Formula & Symmetry & Case & Method & Remark & Result \\
\hline
SbSe2 & C2/m & +2% biaxial strain in the (001) plane & rev-vdW-DF2 & - & calculated direct band gap 0.651 eV \\
Ge2H7NS & Cc & - & DFT-LDA & - & calculated band gap 2.7 eV \\
orthorhombic perovskite MgGeO3 & - & - & mBJ & - & electron band mass 0.47 mₑ \\
Hf3Mn3Ru4Ir2 & P4/mmm & - & SevenNet-l3i5 (machine-learned potential) & - & E_f -0.4 eV per atom \\
Sc4H11F & Cm & - & PET-MAD-S 1.6 (machine-learned potential) & - & frequency of the lowest Γ-point optical mode (negative values denote imaginary frequencies) 133.4 1/cm \\
Hf2TaW6 & C2/m & - & PET-OMat-S (machine-learned potential) & without LO-TO splitting & maximum zone-center phonon frequency (no LO-TO splitting) 183 1/cm \\
Ge3O4 & Pbam & - & DFT (PBEsol) & - & E_f -1.4 eV per atom \\
C8H9IN2O3 & P-1 & - & rVV10 & - & atomic volume 11 Å³/atom \\
RuNi5Si6 & Pmm2 & - & HSE06 hybrid DFT & - & atomic volume 12 Å³/atom \\
BaAg2GeS3Se & P21 & - & B1WC & - & calculated direct band gap 1.517 eV \\
RbK4LiAs2 & R-3m & - & MACE-MPA-0 (machine-learned potential) & - & atomic volume 34 Å³/atom \\
La3Ru2Ge3 & C2/m & +1% (010) biaxial strain & PET-OMAD-S (machine-learned potential) & - & atomic volume 23 Å³/atom \\